At the DFT-r2SCAN level, Sn₆S₂PoTe₃ in C2/m shows a mean distance from the Po site to its 6 nearest neighbours of 3.186 Å.